Calculated properties

## La3Ag4Zn4 (Immm)
r²SCAN results
intraband plasma frequency: 3.17 eV
rms electron group velocity at EF: 3.27 ×10⁵ m/s
ρ·λ: 17.2 ×10⁻¹⁶ Ω m²
ħω_p,min: 2.72 eV
highest plasma frequency ωp in any direction: 3.73 eV
electrical resistivity times electron mean free path (ρ·λ) for transport along the best axis: 12.6 ×10⁻¹⁶ Ω m²

## YTiAl4 (F-43m, #216)
r²SCAN results
intraband plasma frequency: 2.75 eV
rms electron group velocity at EF: 4.04 ×10⁵ m/s
ρ·λ: 29.5 ×10⁻¹⁶ Ω m²
degree of spin polarization of the current: -86 %